Calculated properties

Compound & Space group & Case & Functional & Formation energy [eV/atom] \\
\hline
LuCuSe2 & Pnma & - & r²SCAN & -1.35 \\
Ni$_{3}$ZnGa$_{3}$Sn & R$\bar{3}$m & - & r²SCAN & -0.29 \\
YHf$_{2}$Ta$_{4}$N$_{8}$ & P2/m & - & r²SCAN & -1.50 \\
scheelite-type ScVO4 & I41/a & - & r2SCAN+rVV10 & -3.19 \\
Cr2O5 & Pnma & - & r2SCAN+U & -1.73 \\
ZrTi2GeSi5 & Cmcm & - & r²SCAN & -0.56 \\
Na$_{2}$CeO$_{3}$ & C2/c & - & r²SCAN & -2.67 \\
Zn$_{6}$Ni$_{23}$FeO$_{30}$ & Cm & - & r2SCAN+U & -1.31 \\
ThNiGe$_{2}$ & Cmcm & - & r²SCAN & -0.76 \\
TiO$_{2}$(HF)·H$_{2}$O & P$\bar{1}$ & - & r2SCAN+rVV10 & -2.06 \\
VReO$_{6}$ & P1 & nonmagnetic calculation & r2SCAN+U & -1.97 \\
KPb$_{7}$Mo$_{8}$O$_{32}$ & P$\bar{4}$ & - & HSE06 & -1.76 \\